Task: estimate the r²SCAN+U result for Ca₅Mg₄V₆O₂₄ (I4₁22).
Answer: density 3.43 g/cm³ and energy above competing phases -36 meV/atom

Task: estimate the r²SCAN result for SrCu₂Al (P6₃/mmc).
Answer: density 4.75 g/cm³, cohesive energy 3.55 eV/atom and states at Fermi level 0.419 per eV per atom

Q: What does r²SCAN+rVV10 give for MgSbSiF₉ (R3c)?
A: The density is 3.80 g/cm³ and the cohesive energy is 4.69 eV/atom.

Task: estimate the vdW-DF-cx result for TcTe₂ (C2/m).
Answer: density 8.11 g/cm³, energy above competing phases 85 meV/atom and states at Fermi level 0.34 per eV per atom
Measurements on TcTe2 (monoclinic) find a density of 7.89 g/cm³ (single crystal, X-ray density).

Task: estimate the r²SCAN+U result for KPb₂MgZnV₃O₁₂ (Ibca).
Answer: density 5.56 g/cm³ and energy above competing phases 7 meV/atom

Q: What does r²SCAN give for Sn3W2O9 (P-1)?
A: The density is 5.19 g/cm³, the energy above competing phases is 57 meV/atom and the cohesive energy is 5.54 eV/atom.

Q: What does r²SCAN give for Nb₂MoBe₂C₄ (R3̄m)?
A: The density is 6.68 g/cm³, the energy above competing phases is 111 meV/atom, the cohesive energy is 6.59 eV/atom and the states at Fermi level is 0.29 per eV per atom.

Q: What does r²SCAN give for MgB₂ (Cmmm)?
A: The density is 2.52 g/cm³, the energy above competing phases is 194 meV/atom, the cohesive energy is 4.69 eV/atom and the states at Fermi level is 0.20 per eV per atom.
Experimentally, MgB2 (P6/mmm) has a cohesive energy of 323.3 kcal/mol (derived from the formation enthalpy). Experimentally, MgB2 (hexagonal, P6/mmm) has a density of 2.57 g/cm³ (298 K).

Task: estimate the r²SCAN result for TiMo₃N (P4/nmm).
Answer: density 8.70 g/cm³, energy above competing phases 90 meV/atom, cohesive energy 5.96 eV/atom and states at Fermi level 0.55 per eV per atom

Task: estimate the r²SCAN result for PbHfO₃ (R3̄).
Answer: density 8.27 g/cm³ and cohesive energy 6.26 eV/atom

Q: What does r²SCAN+rVV10 give for InPSe2S2 (C2/m)?
A: The density is 4.13 g/cm³, the energy above competing phases is 54 meV/atom and the cohesive energy is 3.35 eV/atom.

Task: estimate the r²SCAN result for Sr3Ir2O8 (P-6).
Answer: density 6.99 g/cm³, energy above competing phases 17 meV/atom and cohesive energy 5.23 eV/atom

Q: What does r²SCAN+rVV10 give for Al5Pb2Te2 (P4/m)?
A: The density is 6.04 g/cm³, the energy above competing phases is 176 meV/atom, the cohesive energy is 3.36 eV/atom and the states at Fermi level is 0.30 per eV per atom.

Q: What does r²SCAN+rVV10 give for Hg₃Mo₈Se₁₆ (R3̄m)?
A: The density is 7.25 g/cm³, the energy above competing phases is 22 meV/atom and the cohesive energy is 4.11 eV/atom.

Task: estimate the r²SCAN+rVV10 result for NaSbTeO₆ (P4₂nm).
Answer: density 5.88 g/cm³ and cohesive energy 4.07 eV/atom

Task: estimate the r²SCAN result for MgTi2ZnAl4 (Pmmm).
Answer: density 3.84 g/cm³, cohesive energy 3.72 eV/atom and states at Fermi level 0.321 per eV per atom

Task: estimate the r²SCAN result for TiNb₂MoC₄ (R3̄m).
Answer: density 7.29 g/cm³, energy above competing phases 95 meV/atom, cohesive energy 7.24 eV/atom and states at Fermi level 0.36 per eV per atom

Q: What does r²SCAN give for Rh3Zn2Al (Cmmm)?
A: The density is 9.75 g/cm³, the energy above competing phases is 5 meV/atom, the cohesive energy is 4.53 eV/atom and the states at Fermi level is 0.34 per eV per atom.

Task: estimate the r²SCAN result for CuSi₂O₅ (Pnnm).
Answer: density 3.06 g/cm³, energy above competing phases 49 meV/atom and cohesive energy 5.84 eV/atom

Q: What does r²SCAN+U give for SmCuO3 (R-3c)?
A: The density is 7.93 g/cm³ and the energy above competing phases is 64 meV/atom.

Q: What does r²SCAN+rVV10 give for Zr₃SeS₅ (P31m)?
A: The density is 4.05 g/cm³, the energy above competing phases is 1 meV/atom and the cohesive energy is 5.76 eV/atom.

Task: estimate the r²SCAN result for Pb₂Sn₂Sb₂Te (R3̄m).
Answer: density 7.56 g/cm³, energy above competing phases 22 meV/atom and states at Fermi level 0.14 per eV per atom

Q: What does r²SCAN give for BiGaO2 (I-4m2)?
A: The density is 7.66 g/cm³, the cohesive energy is 4.14 eV/atom and the states at Fermi level is 0.116 per eV per atom.

Task: estimate the r²SCAN result for Cu₆AgAu₆ (I4/mmm).
Answer: density 14.48 g/cm³, energy above competing phases 10 meV/atom, cohesive energy 3.65 eV/atom and states at Fermi level 0.28 per eV per atom